Simulation summary

Bi2Ba5O2 in P4/mmm, (112) face; r²SCAN; surface energy: 0.47 J/m2
SnTi7Pb8O32 in Fmm2; HSE06; calculated band gap with spin-orbit coupling: 2.58 eV; density: 7.51 g/cm³; energy above competing phases: 83 meV/atom
triclinic NbBiO4, neutral Va(O) center; r²SCAN; change of the net moment by a vacancy: 0.00 μB
sulvanite NbCu3Te4; r²SCAN (remark: another defect is cheaper); energy of the cheapest swap of two unlike atoms: 2.89 eV
MoAl20Y11O48 in F222; r²SCAN (remark: the magnetic order is undecided); lead of parallel spins over the best other order: 0.0 meV per magnetic atom
Ag2B2SeS3 in C2; HSE06; calculated least direct gap: 2.90 eV; calculated band gap with spin-orbit coupling: 2.72 eV
Zn2OS in I-42d; r²SCAN; shear modulus: 39 GPa; Young's modulus: 104 GPa
Ni2LuGe2 in I4/mmm, (104) face, spin polarisation off; r2SCAN+rVV10; surface energy: 1.55 J/m2
Ta3AgO8 in Ibam; HSE06; calculated least direct gap: 3.71 eV
2H-SiC in P63mc, (10-10) surface; band alignment in G0W0 (on r2SCAN's bands); ionisation energy by G0W0 at the most stable face: 6.69 eV; electron affinity by G0W0: 3.19 eV [expt.: SiC (4H, P63mc): electron affinity = 3.55 eV; SiC (cubic, F-43m): ionisation energy = 7 eV (photoemission threshold)]
WV7La8O32 in P1; PBEsol (remark: the magnetic order is undecided); largest atomic moment: 0.50 μB; magnetisation: 0.02 T; lead of parallel spins over the best other order: 0.0 meV per magnetic atom
Y3ScO6 in Ia-3; r²SCAN; density: 4.79 g/cm³; energy above competing phases: 29 meV/atom; cohesive energy: 7.19 eV/atom
PbZrO4 in I41/a; a search for surface states (r2SCAN) (remark: may differ on a face or cut of like energy); calculated reach of empty surface states into the gap: 0.19 eV; calculated reach of filled surface states into the gap: 0.03 eV; calculated part of the gap that surface states fill: 0.22 eV
GaY6S4 in Cmcm; PBEsol; density: 4.99 g/cm³; states at Fermi level: 0.54 per eV per atom
Cu3K3As2 in R-3m; HSE06; magnetic moment: 0.00 μB/atom
ZnBeGe2N4 in Pmn21; HSE06; calculated least direct gap: 3.85 eV; density: 5.63 g/cm³; energy above competing phases: 23 meV/atom
Pt9Cu3B5 in P-62m, (10-10) surface; RPBE (remark: on the PtCu side of (10−10), next to Pt); barrier to splitting gaseous CH4 in RPBE: 1.07 eV; transition-state energy for splitting CH4 in RPBE: 1.07 eV; energy of CH4's fragments side by side in RPBE: 0.29 eV
DyLiO2 in P21/c; HSE06 (remark: 4f levels left out); calculated least direct gap: 5.61 eV
AlIrSr2 in R3m; r²SCAN; magnetic moment: 0.00 μB/atom
LaIr2Ge2 in P4/nmm; r²SCAN; density: 11.87 g/cm³; energy above competing phases: -62 meV/atom; cohesive energy: 6.06 eV/atom; states at Fermi level: 0.52 per eV per atom
SnGa4O8 in C2/m; HSE06 with spin-orbit coupling where it matters, over all directions; electron effective mass: 0.29 m_e
ZnErRbTe3 in Cmcm; r2SCAN+rVV10; density: 5.79 g/cm³; energy above competing phases: -7 meV/atom
AlFe3Mn4 in P4mm, (001) face, slab: large; RPBE; adsorption energy of H by RPBE: -0.279 eV
Eu3Ge5 in P-62m; r²SCAN; largest atomic moment: 6.78 μB; magnetisation: 0.00 T; size of the spin polarisation at Fermi level: 0.00 %; lead of parallel spins over the best other order: -10 meV per magnetic atom
CoTe7Se8O32 in P1; r²SCAN; largest atomic moment: 2.02 μB; magnetisation: 0.05 T
CoFe4Sm in P-6m2; r²SCAN (remark: 4f moments left out); magnetic moment: 1.91 μB/atom
ZrNi2Si2 in I4/mmm; r²SCAN; formation energy: -0.84 eV/atom
Zn16Se15I in Cm; r2SCANh; calculated band gap: 0.00 eV
GeF3 in Fm-3m; derived from HSE06, and from the study of self-trapping (r2SCAN, with the carrier's self-interaction removed), with any spin-orbit correction; calculated band gap, with any spin-orbit shift, less the depth of the self-trapped hole's level: 2.79 eV
CuSbSe in Pnma, (100) face; r²SCAN; surface energy: 0.36 J/m2
AuZnGa in F-43m; r²SCAN; density: 10.02 g/cm³; energy above competing phases: -1 meV/atom; cohesive energy: 2.79 eV/atom; states at Fermi level: 0.32 per eV per atom
ordered Ga0.5Al0.5Sb in P-4m2; HSE06+D3; calculated least direct gap: 1.36 eV; calculated band gap with spin-orbit coupling: 0.94 eV; density: 5.06 g/cm³; energy above competing phases: 5 meV/atom